First-principles data

LDA gives a (100)-oriented surface of orthorhombic YPt₂Si (Pnma) (3.6 Å slab) a work function of 4.40 eV.
HSE06 gives a neutral vacancy on the platinum sublattice (V_Pt) in orthorhombic Pt₂B (Fddd) (24-atom host supercell) a density of states within about 0.4 eV of the Fermi level of 0.215 states/eV per atom.
RS-DDH predicts that Al substituting for Ga in In2GaN3 (Cc) (1 in 6) has a calculated widest gap near the Fermi level of 1.353 eV and a calculated gap between filled and empty levels of 1.353 eV.
LDA predicts that a neutral H interstitial in Zn2CdTe3 (Cmc21) (36-atom cell) (remark: doubtful) has a net spin moment of the cell of 0.500 μB and a largest spin moment on one atom of 0.172 μB.